Relaxed structures from a DFT study of a regular Al-O bond near the interface of amorphous Al2O3 on monolayer MoS2

They can include metastable forms and reference structures, such as a clean host or a free molecule. Learned potentials proposed many of the starting structures, and made any amorphous part.

A reaction's end (Al60H10Mo16O94S32), relaxed in r2SCAN+rVV10:
212
Lattice="12.6898 0 0 0 10.9897 0 0 0 19.6064" pbc="T T T"
S 3.609 1.659 1.52
S 6.776 1.658 1.52
S 9.946 1.657 1.526
S 2.01 4.398 1.545
S 5.188 4.401 1.52
S 8.36 4.404 1.516
S 11.543 4.403 1.515
S 3.615 7.142 1.512
S 6.775 7.149 1.524
S 0.437 7.151 1.497
S 9.939 7.161 1.514
S 2.038 9.892 1.527
S 5.197 9.896 1.521
S 8.36 9.899 1.521
S 11.505 9.899 1.532
S 0.406 1.67 1.596
Mo 2.026 0.744 3.08
Mo 5.192 0.741 3.078
Mo 8.357 0.74 3.079
Mo 11.522 0.732 3.098
Mo 0.427 3.508 3.116
Mo 3.606 3.486 3.088
Mo 6.776 3.489 3.081
Mo 9.951 3.499 3.076
Mo 2.022 6.24 3.07
Mo 5.192 6.227 3.082
Mo 8.363 6.233 3.074
Mo 11.537 6.244 3.057
Mo 0.419 8.978 3.059
Mo 3.62 8.968 3.075
Mo 6.781 8.983 3.082
Mo 9.941 8.986 3.089
S 3.61 1.648 4.633
S 6.774 1.657 4.641
S 9.941 1.668 4.633
S 5.192 4.398 4.645
S 8.364 4.404 4.639
S 11.523 4.442 4.625
S 3.607 7.143 4.639
S 6.779 7.148 4.638
S 9.955 7.15 4.628
S 0.431 7.154 4.622
S 2.011 9.874 4.59
S 5.193 9.898 4.639
S 8.359 9.902 4.648
S 11.537 9.887 4.643
S 0.431 1.655 4.654
S 2.026 4.424 4.651
H 1.963 10.626 6.582
H 8.332 6.976 6.754
H 9.023 1.979 7.057
H 3.224 2.324 7.299
O 2.252 2.628 7.34
O 11.384 3.517 7.322
O 2.284 10.902 7.454
O 11.643 6.584 7.681
O 8.518 6.901 7.701
O 10.555 9.159 7.653
O 12.35 0.657 7.824
O 4.725 2.045 7.783
O 0.757 8.903 7.849
O 9.441 1.643 7.855
O 6.645 4.574 7.984
Al 11.23 2.03 8.148
O 3.856 4.791 8.093
Al 12.006 4.897 8.114
O 1.075 5.346 8.052
Al 1.346 1.316 8.22
Al 10.225 7.563 8.178
Al 12.003 9.884 8.219
Al 0.756 7.152 8.289
Al 5.26 3.615 8.4
O 2.724 7.568 8.353
O 4.548 9.899 8.44
Al 2.201 4.042 8.47
Al 2.523 9.378 8.477
Al 7.123 6.087 8.596
O 5.626 7.158 8.553
Al 5.16 0.618 8.7
Al 3.98 6.414 8.756
O 6.834 1.071 9.131
O 0.54 2.802 9.206
Al 8.547 1.412 9.396
Al 5.538 8.735 9.371
O 2.346 1.081 9.667
O 11.561 4.851 9.849
O 10.886 1.952 9.914
O 10.067 7.245 9.886
O 0.16 7.367 9.98
O 12.026 9.937 10.005
O 2.734 3.68 10.133
O 9.374 0.057 10.168
O 5.328 3.41 10.198
O 6.905 9.351 10.246
O 2.16 9.648 10.245
O 7.579 6.202 10.308
O 4.86 0.556 10.512
O 3.827 6.151 10.524
O 8.04 2.578 10.641
Al 1.634 2.379 10.654
Al 11.795 3.296 10.672
H 1.608 5.228 10.661
H 1.356 5.917 10.66
Al 11.479 6.423 10.747
Al 11.218 0.315 10.812
Al 6.226 1.922 10.873
O 4.659 8.583 10.892
Al 0.57 8.868 10.906
Al 3.131 0.137 10.956
Al 4.05 4.432 11.115
Al 8.242 10.119 11.09
Al 8.902 7.172 11.313
O 0.145 0.965 11.395
Al 3.449 7.543 11.63
O 0.52 3.286 11.821
Al 6.834 5.609 11.784
Al 5.636 9.961 11.755
O 9.171 8.853 11.857
O 7.064 0.197 11.994
O 10.576 3.542 12.036
Al 8.856 3.14 12.067
O 10.193 6.233 12.087
O 1.766 7.901 12.104
O 2.611 1.666 12.153
O 5.33 4.958 12.328
O 12.504 5.734 12.295
O 12.067 8.459 12.335
O 3.913 10.351 12.434
O 10.644 10.859 12.505
O 5.878 2.291 12.639
O 2.89 4.386 12.636
O 7.724 4.331 12.686
O 7.714 6.816 12.738
Al 0.761 1.558 12.924
Al 10.555 9.143 13.034
Al 1.002 4.456 13.1
Al 10.942 4.966 13.098
Al 0.461 7.19 13.141
O 8.829 1.824 13.212
O 6.216 9.046 13.198
O 4.024 7.142 13.319
Al 7.094 1.264 13.632
Al 3.215 2.722 13.623
Al 10.328 1.077 13.721
Al 6.097 3.829 13.708
O 1.415 0.043 13.802
Al 3.154 10.838 13.883
Al 3.402 5.603 14.015
O 12.011 1.57 14.098
O 1.483 2.877 14.139
Al 8.113 5.757 14.105
O 1.568 5.899 14.135
Al 4.921 8.409 14.174
O 12.185 4.365 14.323
O 9.644 4.831 14.322
O 4.343 3.895 14.503
O 9.476 8.674 14.477
O 3.748 1.308 14.67
O 12.103 7.177 14.682
O 6.892 2.633 14.838
O 6.569 5.268 14.819
Al 7.502 9.158 14.77
O 6.963 10.922 14.815
O 3.662 9.504 14.943
O 11.719 9.778 14.932
Al 0.265 10.977 15.117
O 9.786 0.458 15.23
Al 12.602 2.857 15.398
O 6.038 8.259 15.51
Al 0.062 5.664 15.677
O 8.47 6.602 15.722
O 3.654 5.89 15.816
Al 10.137 7.154 15.774
Al 9.922 4.37 16.045
Al 12.55 8.401 16.005
Al 10.048 9.825 16.039
O 10.816 2.843 16.242
O 1.155 9.657 16.237
O 0.522 1.321 16.271
Al 4.431 4.355 16.267
Al 4.098 1.456 16.421
O 11.018 5.698 16.415
O 8.263 9.643 16.444
O 0.691 4.141 16.491
Al 2.895 9.545 16.526
Al 7.038 2.776 16.604
Al 7.11 5.533 16.602
O 0.982 7.025 16.628
Al 7.085 0.041 16.659
Al 9.865 1.422 16.698
O 3.368 3.029 16.832
O 8.352 4.156 16.795
O 10.907 8.372 16.788
O 5.752 1.337 16.896
O 5.922 4.111 17.064
Al 2.656 6.636 17.119
O 3.031 0.218 17.219
O 8.176 1.462 17.162
Al 5.588 8.098 17.203
O 3.655 8.16 17.339
O 10.592 0.025 17.495
Al 1.984 3.839 17.631
Al 1.378 0.799 17.694
O 6.342 6.671 17.691
O 5.964 9.809 17.702
H 11.359 10.891 18.084
O 2.649 5.306 18.212
H 5.445 10.251 18.384
O 1.537 2.376 18.569
O 0.37 10.852 18.734
H 0.536 9.937 18.961
H 1.024 2.378 19.4

A reaction's end (Al60H10Mo16O94S32), relaxed in r2SCAN+rVV10:
212
Lattice="12.6898 0 0 0 10.9897 0 0 0 19.6064" pbc="T T T"
S 3.686 1.543 1.502
S 6.857 1.542 1.503
S 10.028 1.543 1.51
S 2.091 4.282 1.519
S 5.272 4.282 1.493
S 8.443 4.289 1.498
S 11.621 4.289 1.496
S 0.51 7.042 1.473
S 3.696 7.031 1.479
S 6.86 7.037 1.498
S 10.018 7.047 1.494
S 2.111 9.785 1.504
S 5.276 9.785 1.501
S 8.441 9.785 1.503
S 11.585 9.786 1.516
S 0.487 1.554 1.582
Mo 2.098 6.126 3.034
Mo 5.275 6.111 3.049
Mo 11.615 6.131 3.038
Mo 0.5 8.866 3.042
Mo 3.697 8.857 3.049
Mo 2.106 0.63 3.066
Mo 5.27 0.626 3.062
Mo 8.438 0.625 3.062
Mo 11.602 0.619 3.082
Mo 0.507 3.396 3.095
Mo 3.688 3.374 3.064
Mo 6.858 3.375 3.061
Mo 10.032 3.385 3.06
Mo 8.443 6.119 3.055
Mo 6.859 8.869 3.06
Mo 10.02 8.87 3.071
S 0.51 1.546 4.638
S 3.689 1.542 4.619
S 6.854 1.544 4.623
S 10.023 1.554 4.617
S 2.108 4.317 4.622
S 5.273 4.287 4.62
S 8.444 4.292 4.622
S 11.606 4.33 4.607
S 0.513 7.039 4.6
S 3.685 7.02 4.588
S 6.856 7.033 4.614
S 10.031 7.034 4.612
S 2.095 9.76 4.582
S 5.269 9.78 4.618
S 8.436 9.785 4.629
S 11.617 9.772 4.627
H 1.931 10.771 6.541
H 8.266 7.094 6.802
H 2.83 7.733 6.88
H 8.793 1.543 6.973
H 3.194 2.379 7.349
O 11.278 3.418 7.265
O 2.201 0.011 7.441
O 2.226 2.7 7.383
O 3.446 8.093 7.533
O 8.472 7.008 7.743
O 10.646 9.111 7.696
O 12.309 0.625 7.807
O 9.313 1.457 7.773
O 4.721 2.183 7.795
O 11.528 6.484 7.757
O 0.923 5.254 7.913
O 0.856 8.77 7.917
Al 11.059 1.913 8.025
O 6.659 4.687 7.981
O 3.872 4.971 7.999
Al 11.893 4.75 8.139
Al 10.185 7.553 8.239
Al 12.091 9.842 8.245
Al 1.252 1.409 8.257
Al 5.26 3.764 8.38
Al 2.259 4.218 8.354
Al 0.567 7.013 8.38
Al 2.601 9.511 8.395
O 4.611 10.09 8.496
O 5.64 7.263 8.636
Al 5.207 0.776 8.724
Al 7.097 6.185 8.657
Al 3.903 6.615 8.694
H 2.212 6.861 8.952
O 6.863 1.201 9.164
O 0.435 2.762 9.258
Al 5.565 8.862 9.39
Al 8.616 1.467 9.459
O 2.284 1.161 9.692
O 10.641 1.939 9.774
O 11.507 4.715 9.885
O 10.035 7.21 9.935
O 0.059 7.306 10.05
O 12.081 9.975 10.036
O 2.677 3.927 10.052
O 9.319 0.006 10.204
O 5.293 3.557 10.188
O 2.203 9.656 10.168
O 6.904 9.421 10.324
O 7.565 6.249 10.365
O 4.853 0.741 10.522
O 3.848 6.287 10.509
Al 1.704 2.588 10.604
O 8.034 2.632 10.697
Al 11.786 3.061 10.679
Al 11.066 0.265 10.803
Al 11.428 6.292 10.755
Al 3.154 0.223 10.924
Al 6.212 2.066 10.861
O 4.643 8.698 10.892
Al 0.563 8.826 10.9
Al 4.027 4.585 11.096
Al 8.235 10.121 11.214
O 12.446 1.235 11.403
Al 8.908 7.173 11.373
Al 3.45 7.636 11.626
O 0.563 3.359 11.807
Al 6.81 5.675 11.832
Al 5.641 10.013 11.8
O 9.19 8.84 11.925
O 7.062 0.211 12.088
O 2.561 1.746 12.1
Al 8.836 3.183 12.129
O 10.582 3.463 12.084
O 10.169 6.161 12.11
O 1.757 7.936 12.08
O 12.52 5.746 12.276
O 5.297 5.037 12.359
O 12.081 8.517 12.376
O 3.905 10.45 12.416
O 10.545 10.865 12.539
O 5.86 2.355 12.637
O 2.876 4.452 12.607
O 7.687 4.375 12.724
O 7.715 6.85 12.802
Al 0.685 1.668 12.858
Al 1 4.511 13.094
Al 10.935 4.917 13.112
Al 0.444 7.215 13.128
Al 10.58 9.172 13.125
O 6.193 9.067 13.228
O 8.78 1.873 13.275
O 3.998 7.205 13.319
Al 3.184 2.766 13.601
O 1.356 0.105 13.694
Al 10.292 1.122 13.728
Al 7.054 1.299 13.657
Al 6.062 3.871 13.723
Al 3.098 10.881 13.857
Al 3.395 5.652 14.003
O 11.982 1.606 14.108
O 1.462 2.926 14.127
Al 8.1 5.756 14.142
O 1.561 5.947 14.133
Al 4.898 8.441 14.201
O 12.179 4.398 14.336
O 9.623 4.807 14.342
O 4.302 3.935 14.496
O 9.449 8.684 14.537
O 3.698 1.344 14.653
O 12.084 7.2 14.678
Al 7.473 9.19 14.8
O 6.822 2.663 14.864
O 6.537 5.298 14.852
O 3.626 9.549 14.915
O 11.687 9.802 14.881
O 6.928 10.953 14.85
Al 0.224 0.04 15.043
O 9.775 0.489 15.249
Al 12.587 2.889 15.404
O 6.009 8.291 15.539
Al 0.036 5.7 15.685
O 3.644 5.935 15.811
O 8.46 6.596 15.761
Al 10.11 7.194 15.8
Al 12.534 8.438 15.976
Al 9.896 4.4 16.076
Al 10.013 9.859 16.066
O 0.509 1.34 16.242
O 1.133 9.7 16.164
O 10.8 2.876 16.271
Al 4.408 4.391 16.263
Al 4.07 1.489 16.404
O 10.996 5.733 16.426
O 0.67 4.175 16.498
Al 2.865 9.577 16.5
O 8.233 9.675 16.478
Al 7.001 2.804 16.627
Al 7.081 5.558 16.634
O 0.962 7.067 16.626
Al 7.052 0.073 16.687
Al 9.84 1.457 16.715
O 3.345 3.061 16.824
O 8.322 4.174 16.824
O 10.909 8.419 16.792
O 5.715 1.365 16.918
O 5.886 4.143 17.089
Al 2.634 6.669 17.111
O 3.009 0.242 17.199
O 8.147 1.491 17.178
Al 5.559 8.131 17.229
O 3.624 8.201 17.331
O 10.563 0.056 17.518
Al 1.965 3.866 17.631
Al 1.354 0.813 17.665
O 6.316 6.706 17.719
O 5.934 9.842 17.729
H 11.338 10.912 18.093
O 2.628 5.338 18.204
H 5.382 10.297 18.375
O 1.508 2.389 18.548
O 0.374 10.841 18.706
H 0.539 9.92 18.915
H 1.02 2.379 19.391

A reaction's end (Al60H10Mo16O94S32), relaxed in r2SCAN+rVV10:
212
Lattice="12.6898 0 0 0 10.9897 0 0 0 19.6064" pbc="T T T"
S 3.339 1.844 1.446
S 6.492 1.844 1.42
S 9.662 1.843 1.426
S 4.901 4.583 1.412
S 8.072 4.588 1.404
S 11.256 4.577 1.407
S 0.15 7.348 1.382
S 3.326 7.341 1.412
S 6.487 7.348 1.408
S 9.646 7.354 1.391
S 4.914 10.091 1.43
S 8.074 10.092 1.418
S 11.225 10.1 1.423
S 0.127 1.856 1.5
S 1.717 4.582 1.451
S 1.778 10.088 1.458
Mo 11.236 6.425 2.93
Mo 1.746 0.937 3.001
Mo 4.918 0.931 2.993
Mo 8.074 0.93 2.98
Mo 11.237 0.924 3.002
Mo 0.135 3.695 3.02
Mo 3.323 3.68 2.993
Mo 6.491 3.677 2.975
Mo 9.662 3.686 2.971
Mo 1.73 6.432 2.966
Mo 4.913 6.415 2.964
Mo 8.073 6.424 2.954
Mo 0.133 9.179 2.952
Mo 3.342 9.162 2.991
Mo 6.499 9.171 2.982
Mo 9.658 9.176 2.976
S 3.337 1.846 4.547
S 6.5 1.853 4.546
S 9.651 1.86 4.538
S 4.914 4.595 4.541
S 8.076 4.601 4.527
S 11.227 4.631 4.53
S 3.34 7.327 4.518
S 6.497 7.331 4.529
S 9.663 7.334 4.509
S 0.102 7.351 4.473
S 1.722 10.067 4.514
S 8.081 10.087 4.542
S 11.247 10.077 4.541
S 0.144 1.848 4.567
S 1.735 4.614 4.554
S 4.921 10.086 4.552
H 1.283 6.784 6.305
H 1.977 6.913 6.56
H 2.036 10.55 6.614
H 8.5 6.848 6.78
H 9.187 1.898 7.067
H 3.314 2.278 7.327
O 11.521 3.463 7.33
O 2.345 2.583 7.388
O 2.407 10.837 7.463
O 11.778 6.519 7.719
O 8.647 6.812 7.736
O 10.681 9.081 7.668
O 12.469 0.581 7.846
O 4.824 1.982 7.807
O 9.588 1.589 7.886
O 0.884 8.851 7.931
O 6.751 4.501 8.029
Al 1.46 1.243 8.246
Al 11.388 1.987 8.197
O 3.961 4.729 8.155
Al 12.119 4.83 8.163
O 1.179 5.264 8.208
Al 10.355 7.492 8.215
Al 0.898 7.084 8.346
Al 12.116 9.817 8.254
Al 5.362 3.546 8.435
O 2.874 7.531 8.413
Al 2.314 3.983 8.534
Al 2.645 9.333 8.526
O 4.66 9.836 8.48
Al 7.244 6.011 8.638
O 5.738 7.073 8.63
Al 5.272 0.557 8.725
Al 4.085 6.348 8.832
O 6.947 1.014 9.148
O 0.593 2.686 9.24
Al 8.668 1.352 9.417
Al 5.64 8.668 9.416
O 2.471 1.036 9.69
O 11.647 4.773 9.888
O 10.211 7.179 9.925
O 10.971 1.878 9.958
O 0.341 7.264 10.046
O 12.123 9.851 10.04
O 5.38 3.337 10.232
O 2.744 3.666 10.212
O 9.473 10.971 10.191
O 7.714 6.126 10.345
O 7.005 9.285 10.289
O 2.278 9.603 10.295
O 4.974 0.497 10.538
O 3.819 6.087 10.582
Al 1.702 2.301 10.684
O 8.133 2.514 10.666
Al 11.875 3.224 10.715
Al 11.318 0.234 10.839
Al 11.633 6.353 10.782
Al 6.318 1.865 10.897
O 4.767 8.502 10.94
Al 0.686 8.802 10.944
Al 3.246 0.092 10.994
Al 8.349 10.05 11.127
Al 4.105 4.375 11.158
Al 9.039 7.098 11.348
O 0.26 0.871 11.416
Al 3.533 7.493 11.68
Al 6.942 5.551 11.818
Al 5.749 9.884 11.797
O 0.594 3.192 11.869
O 9.281 8.782 11.89
O 7.17 0.119 12.039
Al 8.942 3.072 12.097
O 10.66 3.477 12.072
O 10.342 6.179 12.13
O 2.712 1.603 12.183
O 1.874 7.875 12.177
O 5.425 4.904 12.339
O 12.673 5.653 12.283
O 12.166 8.381 12.36
O 4.034 10.297 12.469
O 10.741 10.789 12.531
O 5.977 2.225 12.664
O 2.978 4.325 12.684
O 7.813 4.263 12.721
O 7.84 6.745 12.771
Al 0.854 1.488 12.947
Al 1.106 4.382 13.125
Al 11.046 4.894 13.127
Al 10.665 9.072 13.074
O 8.918 1.759 13.241
Al 0.569 7.121 13.167
O 6.32 8.963 13.24
O 4.119 7.074 13.364
Al 10.417 1.008 13.739
Al 7.186 1.194 13.663
Al 3.307 2.652 13.66
Al 6.189 3.764 13.733
O 1.513 10.963 13.823
Al 3.252 10.769 13.912
O 12.1 1.502 14.112
Al 3.491 5.539 14.059
Al 8.21 5.687 14.142
O 1.575 2.805 14.171
O 1.66 5.827 14.183
Al 5.016 8.339 14.216
O 12.282 4.302 14.34
O 9.742 4.766 14.35
O 4.438 3.828 14.535
O 9.569 8.599 14.513
O 3.837 1.239 14.708
O 12.2 7.105 14.701
O 6.661 5.202 14.849
Al 7.59 9.09 14.801
O 7.046 10.854 14.849
O 6.978 2.566 14.867
O 11.81 9.703 14.94
O 3.756 9.439 14.977
Al 0.353 10.905 15.126
O 9.872 0.385 15.245
Al 0.002 2.789 15.412
O 6.13 8.19 15.552
Al 0.162 5.6 15.696
O 8.564 6.528 15.761
Al 10.228 7.088 15.801
O 3.751 5.821 15.856
Al 12.642 8.331 16.023
Al 10.016 4.306 16.074
Al 10.131 9.757 16.069
O 0.605 1.252 16.273
O 10.905 2.774 16.258
Al 4.523 4.282 16.302
O 1.242 9.591 16.259
O 11.115 5.632 16.438
Al 4.183 1.383 16.458
O 0.778 4.074 16.51
O 8.348 9.573 16.474
Al 7.126 2.706 16.632
Al 7.202 5.464 16.634
Al 2.982 9.476 16.556
Al 9.946 1.355 16.71
O 1.075 6.961 16.657
Al 7.169 10.96 16.692
O 8.445 4.085 16.823
O 11.004 8.308 16.812
O 5.837 1.266 16.932
O 3.457 2.957 16.869
O 6.014 4.041 17.099
O 8.261 1.392 17.185
Al 2.747 6.569 17.152
Al 5.68 8.028 17.243
O 3.106 0.149 17.257
O 3.745 8.094 17.371
O 10.655 10.948 17.517
Al 2.067 3.771 17.65
Al 1.445 0.731 17.699
O 6.433 6.599 17.728
O 6.053 9.739 17.745
H 11.456 10.846 18.071
O 2.741 5.232 18.237
H 5.528 10.181 18.422
O 1.581 2.311 18.574
O 0.362 10.808 18.689
H 0.501 9.888 18.915
H 0.956 2.344 19.325

A reaction's end (Al60H10Mo16O94S32), relaxed in r2SCAN+rVV10:
212
Lattice="12.6898 0 0 0 10.9897 0 0 0 19.6064" pbc="T T T"
S 3.337 1.827 1.439
S 6.489 1.827 1.413
S 9.66 1.826 1.418
S 1.716 4.566 1.445
S 4.898 4.566 1.405
S 8.069 4.57 1.396
S 11.254 4.559 1.398
S 0.148 7.331 1.374
S 3.324 7.324 1.405
S 6.485 7.331 1.401
S 9.643 7.337 1.382
S 4.912 10.074 1.423
S 8.071 10.075 1.409
S 11.224 10.084 1.415
S 0.126 1.84 1.492
S 1.776 10.07 1.451
Mo 8.071 6.407 2.946
Mo 11.233 6.408 2.921
Mo 0.131 9.163 2.944
Mo 1.744 0.92 2.994
Mo 4.916 0.913 2.987
Mo 8.072 0.913 2.972
Mo 11.235 0.907 2.994
Mo 0.133 3.678 3.013
Mo 3.321 3.663 2.986
Mo 6.489 3.66 2.968
Mo 9.659 3.669 2.963
Mo 1.728 6.416 2.959
Mo 4.912 6.398 2.956
Mo 3.34 9.145 2.985
Mo 6.497 9.154 2.975
Mo 9.657 9.159 2.967
S 3.335 1.829 4.54
S 6.498 1.836 4.538
S 9.65 1.843 4.53
S 1.733 4.598 4.548
S 4.912 4.577 4.534
S 8.075 4.584 4.519
S 11.224 4.615 4.521
S 0.099 7.334 4.464
S 3.339 7.31 4.511
S 6.496 7.314 4.521
S 9.661 7.317 4.5
S 1.72 10.05 4.508
S 4.919 10.069 4.545
S 8.079 10.07 4.534
S 11.245 10.06 4.532
S 0.142 1.831 4.559
H 1.269 6.847 6.298
H 1.971 6.893 6.56
H 2.036 10.563 6.608
H 8.504 6.86 6.776
H 9.191 1.909 7.062
H 3.317 2.293 7.322
O 11.525 3.478 7.326
O 2.348 2.598 7.382
O 2.409 10.851 7.456
O 11.78 6.535 7.715
O 8.649 6.827 7.732
O 10.683 9.096 7.665
O 12.472 0.596 7.842
O 4.827 1.998 7.802
O 9.591 1.605 7.883
O 0.886 8.866 7.929
O 6.753 4.517 8.025
Al 1.463 1.257 8.24
Al 11.393 2.003 8.194
O 3.964 4.745 8.151
Al 12.122 4.845 8.159
O 1.183 5.279 8.204
Al 10.358 7.507 8.211
Al 0.901 7.099 8.343
Al 12.118 9.832 8.251
Al 5.365 3.562 8.431
O 2.876 7.546 8.409
Al 2.317 3.997 8.53
Al 2.647 9.348 8.522
O 4.662 9.852 8.476
Al 7.246 6.026 8.634
O 5.741 7.089 8.626
Al 5.275 0.573 8.721
Al 4.088 6.364 8.829
O 6.95 1.029 9.144
O 0.595 2.701 9.234
Al 8.671 1.367 9.413
Al 5.642 8.683 9.412
O 2.473 1.05 9.685
O 11.65 4.788 9.884
O 10.213 7.194 9.921
O 10.973 1.894 9.955
O 0.344 7.279 10.043
O 12.125 9.866 10.036
O 5.382 3.353 10.228
O 2.747 3.68 10.208
O 9.475 10.986 10.188
O 7.716 6.142 10.342
O 7.007 9.3 10.285
O 2.281 9.618 10.29
O 4.976 0.513 10.534
O 3.822 6.101 10.578
Al 1.703 2.316 10.679
O 8.135 2.529 10.662
Al 11.876 3.24 10.712
Al 11.32 0.249 10.836
Al 11.635 6.368 10.778
Al 6.32 1.88 10.893
O 4.769 8.517 10.936
Al 0.689 8.818 10.94
Al 3.249 0.107 10.989
Al 8.351 10.065 11.123
Al 4.107 4.39 11.154
Al 9.042 7.113 11.345
O 0.263 0.886 11.412
Al 3.535 7.507 11.676
Al 6.944 5.566 11.814
Al 5.752 9.9 11.793
O 0.597 3.207 11.864
O 9.283 8.797 11.886
O 7.172 0.134 12.036
Al 8.944 3.088 12.093
O 10.662 3.493 12.068
O 10.345 6.195 12.127
O 2.715 1.618 12.179
O 1.876 7.891 12.174
O 5.427 4.919 12.335
O 12.675 5.668 12.279
O 12.169 8.396 12.356
O 4.036 10.313 12.465
O 10.743 10.804 12.527
O 5.979 2.241 12.66
O 2.98 4.34 12.68
O 7.816 4.278 12.718
O 7.842 6.76 12.767
Al 0.856 1.503 12.943
Al 1.108 4.397 13.121
Al 11.049 4.909 13.123
Al 10.667 9.088 13.07
O 8.921 1.774 13.237
Al 0.571 7.136 13.163
O 6.323 8.978 13.236
O 4.121 7.088 13.36
Al 10.419 1.023 13.736
Al 7.188 1.21 13.659
Al 3.309 2.667 13.656
Al 6.191 3.78 13.729
O 1.515 10.978 13.819
Al 3.254 10.784 13.908
O 12.102 1.517 14.108
Al 3.493 5.554 14.056
Al 8.212 5.702 14.138
O 1.577 2.82 14.167
O 1.663 5.842 14.18
Al 5.019 8.354 14.212
O 12.284 4.317 14.336
O 9.745 4.782 14.346
O 4.44 3.843 14.531
O 9.571 8.614 14.509
O 3.839 1.254 14.704
O 12.203 7.121 14.697
O 6.663 5.218 14.845
Al 7.592 9.105 14.797
O 7.048 10.869 14.845
O 6.98 2.581 14.863
O 11.812 9.718 14.936
O 3.759 9.454 14.973
Al 0.355 10.92 15.122
O 9.874 0.4 15.241
Al 0.004 2.804 15.408
O 6.132 8.204 15.548
Al 0.164 5.615 15.692
O 8.566 6.543 15.758
Al 10.229 7.104 15.797
O 3.753 5.835 15.853
Al 12.644 8.346 16.019
Al 10.018 4.321 16.07
Al 10.133 9.772 16.065
O 0.607 1.267 16.269
O 10.907 2.789 16.254
Al 4.525 4.297 16.298
O 1.244 9.606 16.255
O 11.117 5.648 16.435
Al 4.185 1.398 16.454
O 0.78 4.089 16.506
O 8.35 9.588 16.471
Al 7.128 2.721 16.628
Al 7.204 5.479 16.631
Al 2.984 9.491 16.552
Al 9.948 1.37 16.706
O 1.077 6.976 16.654
Al 7.171 10.975 16.688
O 8.447 4.1 16.82
O 11.006 8.323 16.808
O 5.838 1.281 16.928
O 3.459 2.972 16.866
O 6.016 4.056 17.095
Al 2.749 6.584 17.149
O 8.263 1.407 17.181
Al 5.682 8.043 17.239
O 3.108 0.164 17.253
O 3.747 8.109 17.367
O 10.657 10.963 17.514
Al 2.068 3.786 17.647
Al 1.447 0.745 17.695
O 6.435 6.614 17.724
O 6.055 9.754 17.74
H 11.458 10.861 18.067
O 2.741 5.248 18.235
H 5.528 10.197 18.416
O 1.581 2.325 18.571
O 0.365 10.821 18.686
H 0.504 9.899 18.905
H 0.956 2.357 19.321
